DFT results

1. zinc-blende BeS (space group F-43m), -1% uniaxial strain along [001]: M06-SX cell volume per atom 14.2 Å³/atom
2. MgSb2 (space group Immm): r2SCAN cell volume per atom 26.2 Å³/atom
3. CaNi2GaSi (space group I4mm): AM05 cell volume per atom 15.6 Å³/atom
4. GaBr2I (space group P-1), at 6 GPa: HSE06+D3 cell volume per atom 27.3 Å³/atom
5. CoRhFeGa (space group Pmmm): r²SCAN+SOC DOS within ~0.4 eV of E_F 0.357 states/eV per atom, maximum local spin moment 3.201 μB, largest orbital moment magnitude on any atom 0.050 μB
6. Ti6SeO5 (space group P-62m), +2% biaxial strain in the (10-10) plane: r²SCAN+rVV10 cell volume per atom 11.1 Å³/atom
7. Sr2BiTaO6 (space group Fm-3m): PBEsol+U lowest optical phonon frequency at Γ (imaginary shown as negative) -206.3 cm^-1
8. MoRu (space group P2_1/m): MS-PBEl computed bandgap 0.00 eV; vs measured: Mo0.5Ru0.5 (alloy): band gap 0 eV (a metal, no gap)
9. YAuO2 (space group R-3m): EV93 extinction coefficient κ (λ = 193 nm) 1.012, zero-frequency electronic refractive index (directional average) 2.268, double refraction (n_e − n_o) -0.083
10. LaLi2InO4 (space group P-3m1): r2SCAN (remark: without LO-TO splitting) maximum zone-center phonon frequency (no LO-TO splitting) 885 cm^-1
11. KAu2PSe4 (space group I222): r²SCAN+D3(BJ) (remark: doubtful: it includes the strain energy of another functional's geometry) E_f -0.38 eV atom⁻¹
12. Mg2BN2I (space group C2/c): SCAN+rVV10 electron band mass 0.31 m₀
13. Cs2SeI4 (space group I4/mmm): r2SCAN unit cell dimension a 8.456 angstrom, cell parameter along the c axis 10.35 angstrom, ρ 3.827 g cm⁻³, avg. NN distance r_NN 3.155 angstrom, distance from selenium to the closest atom in its first coordination shell 2.835 angstrom, longest Se–neighbour distance in the first coordination sphere 2.835 angstrom
14. ZnAlPSe (space group R3m): r2SCAN E_f -0.79 eV atom⁻¹
15. WRhO4 (space group Cmmm): r2SCAN E_f -1.68 eV atom⁻¹
16. MgLu2HfO6 (space group R3): r2SCAN E_f -3.62 eV atom⁻¹
17. LaTi2Ir2 (space group I4/mmm): r2SCAN ρ_ab (phonon-limited, 300 K) 39.74 μΩ·cm, phonon-induced electrical resistivity in the c direction at 300 K 68.05 μΩ·cm, electron-phonon mass enhancement parameter λ 0.469, electronic mean free path ℓ at 300 K 3.294 nm
18. Ni2AuAg (space group Fm-3m), on the lattice of Ni2AuSn: LDA (VWN) magnetic moment per atom 0.11 μ_B/atom
19. Ba2MnH7 (space group Cm): PBEsol ⟨d_NN⟩ (Mn site, 7-fold coordination) 1.623 angstrom
20. CaCu2As2 (space group I4/mmm): PBEsol computed bandgap 0.00 eV
21. AgS (space group C2/m): AM05 DOS within ~0.4 eV of E_F 0.349 states/eV per atom
22. In2Ga4Sb5P (space group Cm): AK13 (remark: doubtful: the gap is so narrow that the bands may be inverted) electron band mass 0.04 m₀
23. Cd2ScPd2 (space group C2/m): MACE-MPA-0 (machine-learned potential) (remark: doubtful) lowest optical phonon frequency at Γ (imaginary shown as negative) 61.70 cm^-1
24. Mg2Zn2SeTe3 (space group Cm): r²SCAN+D3(BJ)-ATM (remark: doubtful: it includes the strain energy of another functional's geometry) E_f -0.85 eV atom⁻¹